Formula, System, Method, Shortest bond length O-Mg [Å], Longest bond length O-Mg [Å], Bond length O-Si (to the adsorbate) [Å]
bare MgO(100), "surface O atom (bonded to 5 Mg, and to Si of the adsorbate; 0.1 Å above the adsorbate-free surface's top heavy atom) beside intact adsorbed SiH3(NMe2), coverage 0.71 per nm²", r2SCAN+rVV10, 2.19, 2.26, 1.72